First-principles data

r2SCAN run on Pd at the coincidence interface of Cu(111) with Ru(0001), one solute atom per 0.72 nm², matched at 13:12 surface cells, rotated by 16.1°, Ru strained by -2.7% and -2.7% (remark: this method missed its lab check; an idealized interface, with no sites tried inside the Ru; the conductor would break within itself first) finished: change in ideal work of separation per segregant atom, Rice-Wang thermodynamic model, segregant on the Cu fracture surface (negative if embrittling) = -0.22 eV, W_sep(segregated) − W_sep(clean), solute on the Cu free surface = -0.05 J m⁻²
r2SCAN run on substitutional B on Si sites at the MoSi2(110)/TiN(111) interface (tetragonal MoSi2, Ti-terminated TiN), solute coverage 1 atom per 0.71 nm², 4:9 coincidence cell, 0.1° rotation, TiN strained 0.9% and 0.6% (remark: this method missed its lab check; an idealized interface, with no sites tried inside the TiN; the conductor would break within itself first) finished: solute-induced change in the work of separation per solute atom in the Rice-Wang model, solute on the MoSi2 side after fracture (negative = embrittling) = 0.59 eV, ΔW_sep/A, solute on the MoSi2 fracture surface = 0.13 J m⁻²
RPBE run on Co at the Σ13 (31-40)[0001] symmetric tilt grain boundary in hcp Ru, 1 solute atom per 0.83 nm² (remark: only its sign in r2SCAN was checked against measurements; the host has moments that may be an artifact) finished: Rice-Wang embrittlement energy per solute atom, signed negative for embrittlers and positive for cohesion enhancers, solute at its lowest-energy site on either fracture surface = -0.10 eV
PBEsol run on H at the Σ3 (111)[1-10] symmetric tilt grain boundary in bcc Mo, one solute atom per 0.69 nm² (remark: only its sign in r2SCAN was checked against measurements) finished: Rice-Wang embrittlement energy per solute atom, signed negative for embrittlers and positive for cohesion enhancers, solute at its lowest-energy site on either fracture surface = -0.15 eV
r2SCAN run on interstitial H at the CoAl(110)/Si-terminated 3C-SiC(111) interface, solute coverage 1 atom per 0.90 nm², 8:11 coincidence cell, 12.4° rotation, SiC strained 3.1% and -3.3% (remark: this method missed its lab check; an idealized interface, with no sites tried inside the SiC; the host has moments that may be an artifact; may not be fully relaxed; the interface was relaxed in a higher electronic state; includes a transfer of charge that parted faces wouldn't have) finished: solute-induced change in the work of separation per solute atom in the Rice-Wang model, solute on the SiC side after fracture (negative = embrittling) = -1.41 eV, ΔW_sep/A, solute on the SiC fracture surface = -0.25 J m⁻²
RPBE run on S substituting for Ru at the coincidence interface of RuAl(110) with Ta-terminated WC-type TaN(0001), solute coverage 1 atom per 1.51 nm², 6:10 coincidence cell, 24.7° rotation, TaN strained 1.6% and -0.5% (remark: the same calculation in r2SCAN missed its lab check; an idealized interface, with no sites tried inside the TaN; the conductor would break within itself first) finished: solute-induced change in the work of separation per solute atom in the Rice-Wang model, solute on the TaN side after fracture (negative = embrittling) = -3.44 eV
RPBE run on F at the coincidence interface of Mo(110) with β-Si3N4(0001), one solute atom per 1.05 nm², matched at 15:2 surface cells, rotated by 19.5°, Si3N4 strained by 3.6% and 1.5% (remark: the same calculation in r2SCAN missed its lab check; an idealized interface, with no sites tried inside the Si3N4; a lower, rearranged form isn't counted; the fracture surfaces are metastable) finished: change in ideal work of separation per segregant atom, Rice-Wang thermodynamic model, segregant on the Mo fracture surface (negative if embrittling) = -0.96 eV
r2SCAN run on Ti located at the Σ5 (001) twist grain boundary of fcc Cu, 1 solute atom per 0.64 nm² (remark: only its sign was checked against measurements) finished: Rice-Wang embrittlement energy per solute atom, signed negative for embrittlers and positive for cohesion enhancers, solute at its lowest-energy site on either fracture surface = 0.19 eV, change in work of separation per unit area (solute at its most stable site on either fracture surface) = 0.05 J m⁻²
r2SCAN run on substitutional S on the Si site at the coherent C54 TiSi2(001)/O-terminated α-quartz SiO2(0001) interface, interfacial area of 0.59 nm² per solute, 1:1 surface-cell matching, rotated 0.1°, strains of -2.9% and -3.4% applied to SiO2, a the shortest and c the longest lattice axis (remark: this method missed its lab check; an idealized interface, with no sites tried inside the SiO2; the host has moments that may be an artifact; the conductor would break within itself first; the fracture surfaces are metastable; the bare oxygen-rich face may have a lower form) finished: solute-induced change in the work of separation per solute atom in the Rice-Wang model, solute on the TiSi2 side after fracture (negative = embrittling) = -1.63 eV, ΔW_sep/A, solute on the TiSi2 fracture surface = -0.44 J m⁻²
RPBE run on Al at the coincidence interface of Mo(110) with Si-terminated 3C-SiC(111), one solute atom per 0.84 nm², matched at 6:5 surface cells, rotated by 19.5°, SiC strained by 2.3% and 0.2% (remark: the same calculation in r2SCAN missed its lab check; an idealized interface, with no sites tried inside the SiC) finished: change in ideal work of separation per segregant atom, Rice-Wang thermodynamic model, segregant on the Mo fracture surface (negative if embrittling) = -1.00 eV
r2SCAN run on phosphorus substituted for nickel at the coincidence-site-lattice (CSL) interface of NiAl(110) and Ru(0001), one impurity atom per 0.93 nm², near-coincidence match of 8:15 surface cells, in-plane rotation 30°, misfit accommodated by straining the ruthenium -0.2% and -2.2% (remark: this method missed its lab check; an idealized interface, with no sites tried inside the Ru; the conductor would break within itself first) finished: solute-induced change in the work of separation per solute atom in the Rice-Wang model, solute on the NiAl side after fracture (negative = embrittling) = 0.18 eV, ΔW_sep/A, solute on the NiAl fracture surface = 0.03 J m⁻²
PBEsol run on S_Al substitution at the CSL Σ5 (310)[001] symmetric tilt boundary in θ CuAl2, 1 solute atom per 0.91 nm² (remark: not checked against measurements) finished: Rice-Wang embrittlement energy per solute atom, signed negative for embrittlers and positive for cohesion enhancers, solute at its lowest-energy site on either fracture surface = -0.90 eV
RPBE run on N at the Ru(0001)/Ta-terminated WC-type TaN(0001) coincidence interface, solute coverage 1 atom per 1.01 nm², 16:13 coincidence cell, 13.9° rotation, TaN strained 2.2% and 2.2% (remark: the same calculation in r2SCAN missed its lab check; an idealized interface, with no sites tried inside the TaN; the conductor would break within itself first) finished: solute-induced change in the work of separation per solute atom in the Rice-Wang model, solute on the TaN side after fracture (negative = embrittling) = -1.83 eV
RPBE run on Σ5 (310)[001] symmetric tilt coincidence-site-lattice boundary in CsCl-type NiAl with Zr occupying the Ni site, 1 solute atom per 0.78 nm² (remark: not checked against measurements) finished: Rice-Wang embrittlement energy per solute atom, signed negative for embrittlers and positive for cohesion enhancers, solute not redistributed after cleavage = 0.42 eV
r2SCAN run on sigma-5 (310)[001] symmetric tilt grain boundary in fcc Ir with O impurity, 1 solute atom per 0.94 nm² (remark: only its sign was checked against measurements) finished: Rice-Wang embrittlement energy per solute atom, signed negative for embrittlers and positive for cohesion enhancers, solute at its lowest-energy site on either fracture surface = -2.90 eV, change in work of separation per unit area (solute at its most stable site on either fracture surface) = -0.50 J m⁻²
RPBE run on interstitial N at the coincidence interface of tetragonal MoSi2(110) with bcc Ta(110), one impurity atom per 1.06 nm², near-coincidence match of 3:7 surface cells, in-plane rotation 24.7°, misfit accommodated by straining the tantalum 1.4% and -3.1% (remark: the same calculation in r2SCAN missed its lab check; an idealized interface, with no sites tried inside the Ta; the conductor would break within itself first) finished: solute-induced change in the work of separation per solute atom in the Rice-Wang model, solute on the MoSi2 side after fracture (negative = embrittling) = 0.67 eV